| Crystal | Space group | System | Functional | Remark | Result |
|---|---|---|---|---|---|
| alpha-Al2O3 | R-3c, rhombohedral | Al-site Y adjacent to O-site C, charge +3, spin 1/2, about C1 symmetry, nucleus: Al with 5 O at 1.83 to 1.99 Å and 1 C at 2.19 Å, 2.19 Å from the atom with the most spin | r2SCAN on HSE06 geometries | - | e²qQ/h of ²⁷Al 5.25 MHz; Voronoi atomic spin population ρ 0.019 electrons |
| NH-terminated TiN(111) (1 ML of NH on the sites of the next N layer) | - | C atom (in C2H6Ga; bonded to 3 H and Ga; one of 2 alike) of the adsorbed product of the step N-H* + GaMe3 → N-GaMe2* + CH4, coverage = 1.08/nm2 | r2SCAN on r2SCAN+rVV10 geometries | an idealized termination; the product may have lower forms; the hole is probably overscreened in this small cell | atoms-in-molecules (AIM) charge on C with the core vacancy present and its charge counted -1.23 e; number of electrons gained by the adsorbate on core-hole formation from Bader analysis, which overestimates the charge transfer 0.40 |
| H3PO4-mediated scission of the Si–O bond of Si(CH2CH2CF3)(OH)2-OSiH3, a cluster model of a low-κ film or a silane monolayer, in water | - | microsolvated by 3 extra waters, 1 mol/L etchant, associative route | ωB97M-V/C-PCM//B3LYP-D4 | this method missed its lab check; the change with temperature is unreliable; a lower path may exist | log10 of the Eyring rate constant per bond (s⁻¹) at 80 °C and 1 M etchant -0.7; log10 of the Eyring rate constant per bond (s⁻¹) at 160 °C and 1 M etchant -0.3 |
| a-InZnO (In:Zn = 1:2) | - | Zn atom (neighbours O at 1.94, 2.02, 2.03, 2.06 and 2.29 Å; nearest metal Zn at 2.97 Å; 2.92 Å from the defect) at interstitial H (charge +1; as a hydroxyl; nearest metals Zn at 2.3 Å, Zn at 2.5 Å, In at 2.7 Å, In at 2.7 Å and In at 2.7 Å) | r²SCAN | such values missed their lab check; a learned potential made the glass; the sign means little, as η is near 1 | C_Q (e²qQ/h) of ⁶⁷Zn -12.6 MHz; EFG asymmetry parameter η 0.97 |